{"formula": "pristine α-Al₂O₃(0001)", "case": "ordered monolayer of the sulfonic acid C12H26O3S (R-SO3H → RSO3* + H*, R = dodecyl, H* on a surface anion), Γ = 5.11 molecules nm⁻², 1/cell", "xc": "rev-vdW-DF2", "remark": "this kind of calculation missed its lab check", "monolayer thickness (top atom of the uncoated surface to top atom of the molecules, excluding H) [Å]": 15.9}
{"formula": "gaseous TaCl4(OSiH3)", "case": "name: tetrachloro(siloxo)tantalum", "xc": "ωB97M-V without VV10//ωB97X-D3(BJ)", "μ [D]": 2.68}
{"formula": "TaF₅ on (1×1)-H/Ru(0001), H at fcc sites", "case": "coverage 0.99 × 10¹⁴ cm⁻², molecular state", "xc": "rev-vdW-DF2", "remark": "not checked against measurements; counts from the monomer, though the vapour can be largely dimers", "binding energy to the surface (negative if bound) [eV]": -0.26}
{"formula": "β-Ga₂O₃", "sg": "C2/m, no. 12", "case": "pair made of interstitial oxygen and a tin substitutional on gallium, ground-state structure at each charge state q", "xc": "DFT-HSE06", "remark": "not checked against measurements", "relaxation volume for q = -1, E_F at the VBM [Å³]": 12.5, "relaxation volume of the defect with charge -1, electron chemical potential at the CBM [Å³]": 5.1, "linear strain dependence of the formation energy under in-plane biaxial tension on (001), defect charge -1, Fermi level pinned at the valence band edge [meV/%]": -165, "dE_f/dε (uniaxial stress ∥ [100], tensile ε > 0, q = -1, E_F = E_VBM) [meV/%]": 64}
{"formula": "aqueous-phase silicon–oxygen bond cleavage by HF with participation of H₃O⁺ in hydrogen silsesquioxane modeled as the SiH₃–OSiH₃ cluster", "case": "3 more waters included explicitly, 1 mol dm⁻³ etchant with its components already associated, proceeds associatively", "xc": "ωB97M-V/C-PCM//B3LYP-D4", "remark": "this method missed its lab check; no saddle was found, so a constrained structure stands in for it", "G(TS3, Si-O breaking) − ΣG(isolated reactants) at 25 °C [kJ/mol]": 36.7}
{"formula": "the gas-phase dissociative ionization e⁻ + Hguan → guan⁺ (rearranged) + H + 2 e⁻", "case": "parent molecule: N,N'-diisopropyl-N'',N''-dimethylguanidine, guan: the neutral radical of the N,N'-diisopropyl-2-dimethylamidoguanidinato ligand", "xc": "PBE0-D3(BJ)//ωB97X-D3(BJ)", "thermochemical threshold E_th(0 K) [eV]": 9.46}
{"formula": "bare Ir(111)", "case": "C atom (bonded to 3 F, and to Ir of the surface) of intact adsorbed CF3, coverage 0.98 per nm²", "xc": "RPBE ΔSCF on r²SCAN+rVV10 geometries", "remark": "its lab check passed, but had no case like this", "C 1s binding energy (referenced to the Fermi level, calibrated to one measured line) [eV]": 289.14}
{"formula": "CH₃C(CH₂)CH₂* → CH₃C(CH)CH₂* + H* on the Si-terminated Mo₃Si(110) surface", "xc": "harmonic transition-state theory on optB88-vdW//rev-vdW-DF2", "remark": "the same calculation in rev-vdW-DF2 missed its lab check on barriers", "log10 of the forward rate constant in s⁻¹ at 200 °C": 2.4, "log10 of the forward rate constant in s⁻¹ at 300 °C": 4.1, "log10 of the forward rate constant in s⁻¹ at 400 °C": 5.3, "log10 of the reverse rate constant in s⁻¹ at 300 °C, per site at unit coverages": 6.9}
{"formula": "C2H4 adsorbed on hydroxylated monoclinic HfO2(-111), with 2.3 terminal OH and 2.3 bridging OH per nm²", "case": "coverage 0.76 per nm², intact", "xc": "RPBE-D3//r²SCAN+rVV10", "remark": "not checked against measurements", "binding energy to the surface (negative if bound) [eV]": -0.48}
{"formula": "single layer of NbOI₂-type NbOI₂", "case": "relaxed from a polar initial structure", "xc": "DFT-PBEsol", "remark": "the same calculation in r2SCAN+rVV10 missed its lab check", "polar displacement of the metals along the metal-oxygen chain axis [Å]": 0.038}
{"formula": "rearranged configuration of a-SiO₂ with surface OH after HCl adsorption at 5.5 molecules/nm²", "case": "removal of one surface atom as H2O(g), 1.45 nm² supercell", "xc": "r²SCAN+rVV10", "remark": "not checked against measurements; a rebuilt layer, which a real surface needn't reach; an upper bound; one patch of a glass that a learned potential made", "removal energy of the most easily removed site found, with surface species providing any ligands [eV]": 0.89}
{"formula": "amorphous multicomponent oxide with In, Ga and Zn cations in a mole ratio of 1:2:1", "case": "Ga atom (bonded to 5 O; 3.03 Å from the defect) at interstitial H (charge +1; as a hydroxyl; nearest metals Ga at 2.5 Å, In at 2.7 Å, Zn at 2.7 Å, In at 2.9 Å and Ga at 2.9 Å)", "xc": "DFT-r2SCAN", "remark": "such values missed their lab check; a learned potential made the glass", "nuclear quadrupole coupling constant C_Q of ⁷¹Ga [MHz]": 13.1, "η (EFG)": 0.53}
{"formula": "the gas-phase dissociative ionization e⁻ + HC3N → C2H + CN⁺ + 2 e⁻", "case": "parent molecule: cyanoacetylene", "xc": "B2GP-PLYP-D3(BJ)//ωB97X-D3(BJ)", "remark": "this method's mean absolute error is over its lab check's limit", "thermochemical threshold E_th(0 K) [eV]": 20.87}
{"formula": "amorphous TaN", "case": "melt-quenched", "xc": "r²SCAN on PBEsol geometries", "remark": "a learned potential made the glass", "approximate Ta share of the PDOS at E_F [%]": 88, "approximate N share of the PDOS at E_F [%]": 12}
{"formula": "β-Si3N4(0001) with 6.0 OH and 6.0 NH per nm², carrying the product of O-H* + MoOF4 → O-MoOF3* + HF", "case": "reaction MoOF3* + H2 → MoHOF2* + HF, 1.50 nm² cell, gas at 10 Pa", "xc": "transition-state theory on rev-vdW-DF2//r²SCAN+rVV10", "remark": "not checked against measurements; the precursor's own reaction is doubtful; the slab has a lower form", "Arrhenius activation energy of the reaction from the adsorbed state at 250 °C [eV]": 1.50, "log10 of the first-order rate constant for reaction of the adsorbed species, in s⁻¹, at 250 °C": -3.7, "log10 k_r (reverse reaction, k_r in s⁻¹) at 250 °C": 7.6, "−k_B d ln k_des/d(1/T) of the gaseous product at 250 °C [eV]": 0.57, "decadic logarithm of the rate constant for release of the gaseous product from the surface in s⁻¹ at 250 °C": 10.9, "decadic logarithm of the reaction probability per incident molecule at 250 °C": -17.0}
{"formula": "Au(111) with 0.9 F/nm² on the terrace", "case": "etch step *Au + *F → AuF(g) (the Au is an adatom, and takes F from the terrace), 1.16 nm² supercell", "xc": "r²SCAN+rVV10", "change in zero-point energy from initial state to transition state [eV]": -0.01, "ZPE(separated products) − ZPE(reactants) [eV]": -0.02}